Computed values

Compound & Symmetry & System & Method & Remark & Result \\
\hline
NiCl adsorbed on Si-terminated NiSi2(111) precovered with 3.5 N(CH3)2 per nm² & - & 1.15 nm² cell & optB88-vdW//rev-vdW-DF2 & the same calculation in rev-vdW-DF2 missed its lab check on clean surfaces & energy of formation from Ni(s), HCl(g) and H2(g) -1.36 eV; ΔΔE_ads vs. clean surface (positive = weaker binding) 0.00 eV \\
Fd-3m diamond doped to a level of 5.5×10²¹/cm³ by replacing 3.12% of its C with Te & - & periodic impurity array (q = 0), undoped r2SCAN latt. params., site sym. 3m, w/o SOC & r²SCAN & not checked against measurements; another form is close in energy, and other methods may prefer it; its carriers are neither clearly free nor bound; the conduction band edge is ill-defined & E(lowest split CBM level, doped) − E_CBM(undoped) -0.838 eV; lowest-sublevel spectral weight of the split conduction band minimum (CBM) 69 %; energy shift on doping of the second-lowest component of the split conduction band minimum 0.192 eV; unfolding weight of the second CBM sublevel in order of increasing energy 20 % \\
boron nitride & F-43m, #216 & Cr atom occupying a B lattice site (Cr_B), charge -1, spin 2, about Cs symmetry, nucleus: B with 4 N at 1.49 to 1.59 Å, 2.6 Å from the atom with the most spin, mean of 4 alike & HSE & - & e²qQ/h for ¹¹B -0.63 MHz; electric field gradient asymmetry parameter 0.49; net unpaired spin inside the atomic Voronoi polyhedron 0.025 electrons; s contribution to the site's PAW-sphere spin magnetisation 0.002 electrons; integrated p spin density inside the atomic PAW sphere 0.004 electrons \\
the aqueous cleavage of the Si-O bond of Si(NH2)3-OSiH3 (a cluster model of silicon oxynitride) by HF with HCl & - & 3 further explicit waters, etchant at 1 mol/L, its parts already together, associative path & ωB97M-V/C-PCM//B3LYP-D4 & this method missed its lab check & Gibbs free energy change at 25 °C from the separated reactants to transition state 4 (H-transfer step) -69.3 kJ mol⁻¹; relative Gibbs energy of intermediate 4 (adduct, 25 °C, separated reactants taken as zero) -68.8 kJ mol⁻¹; product-complex free energy at 25 °C, referenced to the free reactants -151.5 kJ mol⁻¹ \\
gaseous TaH2 & - & name: tantalum dihydride & G0W0@ωB97X-D3(BJ)//ωB97X-D3(BJ) & not checked against measurements; a ground state's spin is unsure & binding energy of the occupied level numbered 7 from the HOMO, degenerate sets counted once 11.9 eV \\
nickel monoaluminide & Pm-3m, #221 & vacancy-mediated migration of Os, Ni-site substitutional–vacancy pair, vacancy also on the Ni site & r²SCAN & not checked against measurements; activation energies built on it missed their lab check & migration barrier in all three dimensions 3.97 eV; peak energy of the highest impurity–vacancy exchange step, measured from the most strongly bound impurity–vacancy pair 3.97 eV \\
first transition state in the aqueous cleavage of the Si-P bond of SiH2(OH)-PH2 (a cluster model of phosphorus-doped silicon) by F⁻ with NH4⁺ & - & 3 further explicit waters, etchant at 1 mol/L, its parts already together, associative path; at this point: Si-F forms & B3LYP-D4/C-PCM & - & Si–P distance to the leaving group 2.269 Å; unsigned wavenumber of the imaginary mode 123 1/cm; Si···F distance for the bond being formed 2.201 Å; angle θ between the incipient bond and the bond to the leaving group (LG) 81 degrees \\
P21/c Hf0.5Zr0.5O2 co-doped with 12.5% Y on the cation sublattice and 6.25% F on the anion sublattice & - & zero pressure, one Hf14Zr14Y4O60F4 SQS & r2SCAN+rVV10 & not checked against measurements & mean optical dielectric constant 4.50 \\
monoclinic hafnium oxide & P2_1/c, #14 & complex formed by a C atom occupying an O lattice site and a Ca atom occupying a Hf lattice site (C_O–Ca_Hf), energetically preferred configuration in each charge state & DD-r2SCAN & the supercell may bias an open shell's anisotropy; not checked against measurements & P_min (q = -1, E_F at VBM), lowest principal value of the elastic dipole tensor P_ij (P > 0 for expansion) 7.3 eV; middle eigenvalue of the elastic dipole tensor, charge state -1, E_F at the valence band maximum (positive for lattice expansion) 15.6 eV; largest elastic dipole eigenvalue at charge -1, Fermi energy at the valence-band maximum (positive if the lattice expands) 24.5 eV \\
gas-phase electron-impact dissociative ionization e + PCl2(NiPr2) → PCl2⁺ + NiPr2 + 2e & - & - & B2GP-PLYP-D3(BJ)//ωB97X-D3(BJ) & not checked against measurements & 0 K thermochemical limit for the reaction 11.70 eV \\
adsorbate-free wurtzite-type ZnO(10-10) & - & surface O atom (bonded to H and 3 Zn; level with the adsorbate-free surface's top heavy atom) beside the adsorbed product of the step N2H4 → NHNH2* + H* (N2H4 dissociates at a bond to H), θ = 0.75 nm⁻² & r2SCAN+rVV10 & the product may have lower forms & O-H bond distance 0.97 Å; length of the shortest oxygen–zinc bond 1.99 Å; max. O-Zn bond distance 2.15 Å \\
corundum (alumina) & - & Ge atom occupying an Al lattice site (Ge_Al), spin-polarized, total moment 0 μB at charge state +1 and 1 μB at charge state 0 & r²SCAN & one charge is never the lowest (negative U); such barriers missed their lab check, and real ones can be far lower & classical hole-capture energy barrier from the crossing of the configuration-coordinate curves, initial charge 0 1.65 eV \\
CH3CH2OH* → CH2CH2OH* + H* on Ru(0001) with 1.3 hfac ligands per nm² preadsorbed & - & 1.59 nm² cell, hfac: hexafluoroacetylacetonate & harmonic transition-state theory on r2SCAN+rVV10//rev-vdW-DF2 & the same calculation in rev-vdW-DF2 missed its lab check on clean surfaces' barriers & log10 of the forward rate constant in s⁻¹ at 200 °C 5.5; log10 of the forward rate constant in s⁻¹ at 300 °C 6.7; log10 of the forward rate constant in s⁻¹ at 400 °C 7.5; lg(k_rev/s⁻¹) at 300 °C, site-normalised, unit coverages 4.5 \\
reaction Mo(CH2CHCH2)Cp(CO)2* + O* → Mo(CH2CHCH2)Cp(CO)* + CO2* on Mo(110) precovered with 4.6 O per nm² & - & simulation cell of 1.75 nm² in the surface plane & rev-vdW-DF2 & this method missed its lab check on clean surfaces' barriers; the barrier may be too high, as the path starts above the reactants' lowest state; the clean surface's cell may differ in width & ΔE_TS relative to the clean surface (gas-phase reference for both) 1.26 eV \\
amorphous In-Ga-Zn oxide (In:Ga:Zn = 1:2:1) & - & O atom (bonded to 1 In, 1 Ga and 1 Zn; 3.33 Å from the defect) at an O vacancy (charge 0; the missing O was bonded to 1 In and 2 Ga; nearest metals Ga at 1.5 Å, Ga at 1.8 Å, In at 2.9 Å, In at 2.9 Å and Zn at 3.2 Å) & LAK on r2SCAN geometries & such values missed their lab check; a learned potential made the glass & ¹⁷O quadrupolar coupling constant C_Q 4.73 MHz \\
non-crystalline In-Zn oxide of metal composition In:Zn = 1:2 & - & In atom (with a share of the trapped electrons; neighbours O at 2.08, 2.19 and 2.26 Å; nearest metal Zn at 2.62 Å; 3.16 Å from the defect) at interstitial H (charge -1; as a hydroxyl; nearest metals Zn at 2.4 Å, Zn at 2.5 Å, Zn at 2.5 Å, Zn at 2.5 Å and In at 3.1 Å) & r²SCAN & not checked against measurements; a learned potential made the glass; it may ionize in a larger cell; metals trap two of the electrons, and in HSE06 such forms are almost never as stable as charge +1; includes a lasting rearrangement of the glass; without the cell's charged background, about 0.2 eV higher per unit of positive charge; with the core hole its sign may differ & initial-state contribution to the In 1s binding energy shift from the average over In atoms in the defect-free film 0.07 eV; initial-state In 1s core-level binding energy shift relative to the same atom in the defect-free structure 0.02 eV \\